Q: What does optB88-vdW give for AlAsGa6N6 (R3m) (at 2 GPa)?
A: The DOS within ~0.4 eV of EF is 0.132 states/eV per atom.

Q: What does DFT-PBEsol give for GdZn2SiGe (P4/nmm)?
A: The DOS within ~0.4 eV of EF is 0.569 states/eV per atom, the electron spin polarization in an energy window around EF is -42.04 %, the maximum spin magnetic moment on a single atom is 6.741 μB and the relative energy vs. P4/mmm ordering is 5.633 meV atom⁻¹.

Task: estimate the mBEEF result for Al3Sb2As (Cmcm) (-2.4% uniaxial strain along [001]).
Answer: DOS within ~0.4 eV of EF 0.277 states/eV per atom

Task: estimate the DFT-r2SCAN result for CuMnZr2 (Immm) (+1.5% biaxial strain in the (001) plane).
Answer: DOS within ~0.4 eV of EF 0.796 states/eV per atom, strain energy 4.756 meV atom⁻¹ and mean biaxial stress (tension positive) 3.180 GPa

Task: estimate the rev-vdW-DF2 result for Sn4S4SeTe3 (P3m1) (-1% biaxial strain in the (0001) plane).
Answer: DOS within ~0.4 eV of EF 0.397 states/eV per atom, strain energy 1.853 meV atom⁻¹ and mean biaxial stress (tension positive) -1.050 GPa

Task: estimate the BLYP result for BaFeNiP2 (F222).
Answer: DOS within ~0.4 eV of EF 0.629 states/eV per atom and maximum spin magnetic moment on a single atom 1.383 μB

Q: What does r2SCAN+SOC give for GeIr2Si3Ti4 (Immm)?
A: The DOS within ~0.4 eV of EF is 0.495 states/eV per atom.

Q: What does r2SCAN+D3(BJ) give for C26H12Cl4GaTe14 (P21/m) (remark: doubtful: the average over energy may be far from the value at the Fermi level itself, and can even change the other way)?
A: The DOS within ~0.4 eV of EF is 0.060 states/eV per atom.

Task: estimate the DFT-HSE06 result for Hf4S4Se6W (P3m1) (remark: doubtful: the average over energy may be far from the value at the Fermi level itself, and can even change the other way).
Answer: DOS within ~0.4 eV of EF 0.157 states/eV per atom

Q: What does r2SCAN+D3(BJ) give for InSbTe3 (Cm)?
A: The DOS within ~0.4 eV of EF is 0.139 states/eV per atom and the relative energy vs. Cmc21 ordering is 6.888 meV atom⁻¹.

Task: estimate the HISS result for NbZn6Zr (Amm2).
Answer: DOS within ~0.4 eV of EF 0.387 states/eV per atom

Q: What does DFT-PBEsol give for Ir3O8Ru (Immm)?
A: The DOS within ~0.4 eV of EF is 0.471 states/eV per atom.